Computed values

formula, symmetry, theory, result
Sr2YPd9, R-3m, DFT (r2SCAN), computed Eg 0.00 eV
trigonal CsCm(SeO4)2, P-3, DFT (r2SCAN), total magnetization 0.00 μB per formula unit
monoclinic Ba2Au2Zn3, C2/m, DFT (r2SCAN), product of resistivity and electron mean free path along the least favourable axis 25.3 ×10⁻¹⁶ Ω m²
monoclinic CoScF5, C2/c, r²SCAN+U, maximum integrated spin magnetization within an atomic sphere 2.60 Bohr magnetons